Relaxed structures from a DFT study of HCl adsorbed on Al/Cu-terminated θ-CuAl2(101)

They can include metastable forms and reference structures, such as a clean host or a free molecule. Learned potentials proposed many of the starting structures, and made any amorphous part.

A slab (Al48ClCu24H), relaxed in rev-vdW-DF2 with the first 30 atoms held:
74
Lattice="12.0884 0 0 -3.0221 11.6434 0 0 0 22.5" pbc="T T F"
Al 3.979 2.763 6
Al 10.023 2.763 6
Al 0.957 6.644 6
Al 7.001 6.644 6
Al -2.065 10.525 6
Al 3.979 10.525 6
Cu 0 1.254 6.348
Cu 6.044 1.254 6.348
Cu 3.022 5.135 6.348
Cu 9.066 5.135 6.348
Cu 0 9.016 6.348
Cu 6.044 9.016 6.348
Al 0.957 3.626 6.696
Al 7.001 3.626 6.696
Al 3.979 7.507 6.696
Al 10.023 7.507 6.696
Al 0.957 11.388 6.696
Al 7.001 11.388 6.696
Al 2.065 1.235 7.896
Al 8.11 1.235 7.896
Al -0.957 5.116 7.896
Al 5.088 5.116 7.896
Al 2.065 8.997 7.896
Al 8.11 8.997 7.896
Cu 3.022 3.607 8.244
Cu 9.066 3.607 8.244
Cu 0 7.488 8.244
Cu 6.044 7.488 8.244
Cu 3.022 11.369 8.244
Cu 9.066 11.369 8.244
Al 5.07 2.082 8.59
Al 11.117 2.083 8.591
Al 2.048 5.963 8.588
Al 8.092 5.965 8.59
Al -0.97 9.847 8.59
Al 5.072 9.845 8.594
Al 0.969 3.566 9.758
Al 7.01 3.564 9.753
Al 3.985 7.447 9.753
Al 10.032 7.45 9.757
Al 0.969 11.328 9.759
Al 7.013 11.33 9.754
Cu 3.01 2.042 10.149
Cu 9.055 2.042 10.149
Cu -0.01 5.926 10.148
Cu 3.011 9.805 10.149
Cu 9.056 9.804 10.143
Cu 6.031 5.929 10.156
Al 0.967 0.493 10.507
Al 7.011 0.494 10.507
Al 3.985 4.378 10.508
Al 10.041 4.37 10.506
Al 0.968 8.257 10.506
Al 7.006 8.262 10.505
Al 8.079 5.871 11.63
Al 5.046 1.995 11.651
Al 11.093 1.995 11.652
Al 2.031 5.878 11.653
Al -1 9.755 11.652
Al 5.044 9.758 11.66
Cu 3.045 0.423 12.033
Cu 9.091 0.425 12.032
Cu 0.026 4.31 12.034
Cu 6.065 4.306 12.025
Cu 3.045 8.187 12.031
Cu 9.079 8.191 12.041
Al 1.669 2.521 12.348
Al 7.71 2.523 12.345
Al -1.35 6.413 12.342
Al 1.666 10.28 12.349
Al 7.722 10.292 12.336
Al 4.7 6.415 12.358
H 7.626 7.885 13.979
Cl 6.821 7.514 14.968

A slab (Al48ClCu24H), relaxed in rev-vdW-DF2 with the first 30 atoms held:
74
Lattice="12.0884 0 0 -3.0221 11.6434 0 0 0 22.5" pbc="T T F"
Al 3.979 2.763 6
Al 10.023 2.763 6
Al 0.957 6.644 6
Al 7.001 6.644 6
Al -2.065 10.525 6
Al 3.979 10.525 6
Cu 0 1.254 6.348
Cu 6.044 1.254 6.348
Cu 3.022 5.135 6.348
Cu 9.066 5.135 6.348
Cu 0 9.016 6.348
Cu 6.044 9.016 6.348
Al 0.957 3.626 6.696
Al 7.001 3.626 6.696
Al 3.979 7.507 6.696
Al 10.023 7.507 6.696
Al 0.957 11.388 6.696
Al 7.001 11.388 6.696
Al 2.065 1.235 7.896
Al 8.11 1.235 7.896
Al -0.957 5.116 7.896
Al 5.088 5.116 7.896
Al 2.065 8.997 7.896
Al 8.11 8.997 7.896
Cu 3.022 3.607 8.244
Cu 9.066 3.607 8.244
Cu 0 7.488 8.244
Cu 6.044 7.488 8.244
Cu 3.022 11.369 8.244
Cu 9.066 11.369 8.244
Al 5.07 2.081 8.589
Al 11.114 2.084 8.589
Al 2.051 5.966 8.59
Al 8.094 5.964 8.595
Al -0.971 9.845 8.591
Al 5.071 9.844 8.591
Al 0.967 3.57 9.758
Al 7.007 3.565 9.754
Al 3.991 7.447 9.758
Al 10.036 7.449 9.755
Al 0.969 11.327 9.758
Al 7.01 11.328 9.753
Cu 3.013 2.043 10.148
Cu -0.01 5.923 10.143
Cu 6.032 5.924 10.149
Cu 3.011 9.805 10.149
Cu 9.055 9.805 10.149
Cu 9.052 2.049 10.156
Al 0.975 0.489 10.506
Al 7.007 0.496 10.508
Al 3.989 4.375 10.507
Al 10.029 4.381 10.504
Al 0.967 8.255 10.507
Al 7.011 8.255 10.506
Al 11.103 1.99 11.625
Al 5.051 1.997 11.654
Al 2.021 5.873 11.654
Al 8.066 5.877 11.66
Al -0.996 9.757 11.652
Al 5.046 9.757 11.652
Cu 3.049 0.427 12.033
Cu 9.088 0.426 12.024
Cu 0.012 4.309 12.041
Cu 6.066 4.306 12.032
Cu 3.045 8.186 12.033
Cu 9.09 8.188 12.032
Al 1.674 2.531 12.343
Al -1.345 6.41 12.337
Al 4.688 6.4 12.348
Al 1.669 10.282 12.348
Al 7.708 10.284 12.344
Al 7.715 2.53 12.36
H 10.634 3.981 13.959
Cl 9.837 3.622 14.958

A slab (Al48ClCu24H), relaxed in rev-vdW-DF2 with the first 30 atoms held:
74
Lattice="12.0884 0 0 -3.0221 11.6434 0 0 0 22.5" pbc="T T F"
Al 3.979 2.763 6
Al 10.023 2.763 6
Al 0.957 6.644 6
Al 7.001 6.644 6
Al -2.065 10.525 6
Al 3.979 10.525 6
Cu 0 1.254 6.348
Cu 6.044 1.254 6.348
Cu 3.022 5.135 6.348
Cu 9.066 5.135 6.348
Cu 0 9.016 6.348
Cu 6.044 9.016 6.348
Al 0.957 3.626 6.696
Al 7.001 3.626 6.696
Al 3.979 7.507 6.696
Al 10.023 7.507 6.696
Al 0.957 11.388 6.696
Al 7.001 11.388 6.696
Al 2.065 1.235 7.896
Al 8.11 1.235 7.896
Al -0.957 5.116 7.896
Al 5.088 5.116 7.896
Al 2.065 8.997 7.896
Al 8.11 8.997 7.896
Cu 3.022 3.607 8.244
Cu 9.066 3.607 8.244
Cu 0 7.488 8.244
Cu 6.044 7.488 8.244
Cu 3.022 11.369 8.244
Cu 9.066 11.369 8.244
Al 5.072 2.083 8.594
Al 11.118 2.085 8.59
Al 2.048 5.963 8.59
Al 8.095 5.964 8.591
Al -0.974 9.844 8.588
Al 5.07 9.846 8.59
Al 0.969 3.565 9.759
Al 7.014 3.567 9.754
Al 3.988 7.445 9.753
Al 10.036 7.446 9.758
Al 0.963 11.327 9.753
Al 7.01 11.332 9.758
Cu 3.011 2.043 10.149
Cu 9.057 2.042 10.143
Cu -0.012 5.923 10.149
Cu 6.033 5.923 10.149
Cu 9.057 9.807 10.148
Cu 3.009 9.81 10.156
Al 0.968 0.494 10.506
Al 7.007 0.499 10.505
Al 3.989 4.374 10.506
Al 10.033 4.374 10.508
Al 0.963 8.259 10.508
Al 7.019 8.251 10.506
Al 5.057 9.752 11.628
Al 5.045 1.996 11.66
Al 11.088 1.992 11.653
Al 2.024 5.876 11.651
Al 8.071 5.877 11.652
Al -0.991 9.76 11.653
Cu 3.046 0.424 12.031
Cu 9.079 0.428 12.041
Cu 0.023 4.304 12.033
Cu 6.069 4.306 12.032
Cu 3.043 8.187 12.024
Cu 9.093 8.19 12.034
Al 1.667 2.518 12.348
Al 7.721 2.529 12.336
Al -1.353 6.401 12.347
Al 4.688 6.403 12.344
Al 7.717 10.294 12.342
Al 1.678 10.296 12.358
H 7.62 0.094 13.974
Cl 3.789 11.372 14.961

A slab (Al48ClCu24H), relaxed in rev-vdW-DF2 with the first 30 atoms held:
74
Lattice="12.0884 0 0 -3.0221 11.6434 0 0 0 22.5" pbc="T T F"
Al 3.979 2.763 6
Al 10.023 2.763 6
Al 0.957 6.644 6
Al 7.001 6.644 6
Al -2.065 10.525 6
Al 3.979 10.525 6
Cu 0 1.254 6.348
Cu 6.044 1.254 6.348
Cu 3.022 5.135 6.348
Cu 9.066 5.135 6.348
Cu 0 9.016 6.348
Cu 6.044 9.016 6.348
Al 0.957 3.626 6.696
Al 7.001 3.626 6.696
Al 3.979 7.507 6.696
Al 10.023 7.507 6.696
Al 0.957 11.388 6.696
Al 7.001 11.388 6.696
Al 2.065 1.235 7.896
Al 8.11 1.235 7.896
Al -0.957 5.116 7.896
Al 5.088 5.116 7.896
Al 2.065 8.997 7.896
Al 8.11 8.997 7.896
Cu 3.022 3.607 8.244
Cu 9.066 3.607 8.244
Cu 0 7.488 8.244
Cu 6.044 7.488 8.244
Cu 3.022 11.369 8.244
Cu 9.066 11.369 8.244
Al 5.071 2.082 8.592
Al 11.117 2.084 8.59
Al 2.049 5.965 8.591
Al 8.093 5.963 8.591
Al -0.973 9.846 8.591
Al 5.069 9.844 8.589
Al 0.97 3.566 9.756
Al 7.012 3.565 9.758
Al 3.99 7.446 9.758
Al 10.033 7.446 9.757
Al 0.967 11.328 9.757
Al 7.009 11.328 9.752
Cu 3.009 2.043 10.149
Cu 9.052 2.043 10.146
Cu -0.013 5.925 10.148
Cu 6.031 5.922 10.149
Cu 3.008 9.804 10.148
Cu 9.053 9.805 10.149
Al 0.968 0.493 10.506
Al 7.01 0.492 10.504
Al 3.988 4.373 10.507
Al 10.031 4.377 10.507
Al 0.965 8.256 10.507
Al 7.009 8.252 10.506
Al 11.095 1.999 11.634
Al 5.043 9.759 11.647
Al 5.044 1.992 11.652
Al 2.024 5.876 11.651
Al 8.068 5.875 11.652
Al -0.999 9.757 11.655
Cu 3.044 0.424 12.033
Cu 9.095 0.428 12.033
Cu 0.024 4.307 12.03
Cu 6.068 4.303 12.033
Cu 3.045 8.187 12.032
Cu 9.088 8.186 12.032
Al 7.703 2.507 12.349
Al -1.356 6.401 12.348
Al 4.686 6.397 12.347
Al 1.666 10.282 12.347
Al 7.706 10.277 12.335
Al 1.661 2.516 12.353
H 9.968 0.999 14.341
Cl 10.462 1.49 15.456

A slab (Al48ClCu24H), relaxed in rev-vdW-DF2 with the first 30 atoms held:
74
Lattice="12.0884 0 0 -3.0221 11.6434 0 0 0 22.5" pbc="T T F"
Al 3.979 2.763 6
Al 10.023 2.763 6
Al 0.957 6.644 6
Al 7.001 6.644 6
Al -2.065 10.525 6
Al 3.979 10.525 6
Cu 0 1.254 6.348
Cu 6.044 1.254 6.348
Cu 3.022 5.135 6.348
Cu 9.066 5.135 6.348
Cu 0 9.016 6.348
Cu 6.044 9.016 6.348
Al 0.957 3.626 6.696
Al 7.001 3.626 6.696
Al 3.979 7.507 6.696
Al 10.023 7.507 6.696
Al 0.957 11.388 6.696
Al 7.001 11.388 6.696
Al 2.065 1.235 7.896
Al 8.11 1.235 7.896
Al -0.957 5.116 7.896
Al 5.088 5.116 7.896
Al 2.065 8.997 7.896
Al 8.11 8.997 7.896
Cu 3.022 3.607 8.244
Cu 9.066 3.607 8.244
Cu 0 7.488 8.244
Cu 6.044 7.488 8.244
Cu 3.022 11.369 8.244
Cu 9.066 11.369 8.244
Al 5.071 2.082 8.592
Al 11.117 2.084 8.59
Al 2.05 5.965 8.591
Al 8.093 5.963 8.591
Al -0.973 9.846 8.591
Al 5.069 9.844 8.589
Al 0.97 3.566 9.756
Al 7.012 3.565 9.758
Al 3.99 7.446 9.758
Al 10.033 7.446 9.757
Al 0.967 11.328 9.757
Al 7.009 11.328 9.752
Cu 3.009 2.043 10.149
Cu 9.052 2.043 10.146
Cu -0.012 5.924 10.148
Cu 6.031 5.922 10.149
Cu 3.008 9.804 10.148
Cu 9.054 9.805 10.149
Al 0.969 0.493 10.506
Al 7.011 0.492 10.505
Al 3.989 4.373 10.507
Al 10.031 4.377 10.507
Al 0.965 8.256 10.507
Al 7.009 8.252 10.506
Al 11.095 2 11.633
Al 5.044 9.759 11.647
Al 5.045 1.992 11.652
Al 2.024 5.876 11.651
Al 8.068 5.875 11.652
Al -0.999 9.757 11.655
Cu 3.044 0.424 12.033
Cu 9.095 0.427 12.033
Cu 0.024 4.307 12.03
Cu 6.069 4.303 12.033
Cu 3.045 8.187 12.032
Cu 9.088 8.186 12.032
Al -1.356 6.401 12.348
Al 4.687 6.397 12.347
Al 1.666 10.282 12.347
Al 7.705 10.276 12.335
Al 1.661 2.516 12.353
Al 7.704 2.508 12.35
H 10.023 0.975 14.345
Cl 10.531 1.475 15.45
